Calculated properties

HSE06 multiphonon capture (equal parabolas, linear coupling) plus radiative capture run on arsenic in Ga34In2N36 finished: log10 of the hole capture coefficient = -6.44 cm³/s
HSE06 multiphonon capture (equal parabolas, linear coupling) plus radiative capture run on lithium–oxygen defect pair in the Al27Ga9N36 lattice finished: log10 of the hole capture coefficient = -6.56 cm³/s
VASP (PBE+U) run on cadmium in Al9Ga27N36 finished: log10 of the hole capture coefficient = -7.38 cm³/s, radiative electron capture coefficient = 0.480 10⁻¹³ cm³/s
HSE06 multiphonon capture (equal parabolas, linear coupling) plus radiative capture run on carbon in Al27Ga3In6N36 finished: log10 of the hole capture coefficient = -9.92 cm³/s